Computed values

HSE06 hybrid DFT gives a hafnium monovacancy (V_Hf) in monoclinic hafnium oxide (charge -1, spin 1/2, about C1 symmetry, nucleus: O with 1 O at 1.32 Å and 2 Hf at 2.17 to 2.36 Å, 1.32 Å from the atom with the most spin) (remark: the state is in doubt) an integrated p spin density inside the atomic PAW sphere of 0.246 electrons.
HSE06 hybrid DFT gives P on O's site in α-quartz SiO2 in P3221 (charge 0, spin 1/2, about C1 symmetry, nucleus: O with 2 Si at 1.62 Å, 2.99 Å from the atom with the most spin) an integrated p spin density inside the atomic PAW sphere of 0.014 electrons.
HSE06 hybrid DFT predicts that the hydrogen–vacancy complex (H_i–V_N) in β-silicon nitride (charge +1, spin 1/2, on the N site with 3 Si at a mean 1.73 Å, about Cs symmetry, nucleus: N with 3 Si at 1.71 to 1.74 Å, 3.8 Å from the atom with the most spin, mean of 2 alike) (remark: this charge is never the stable one) has an integrated p spin density inside the atomic PAW sphere of 0.015 electrons.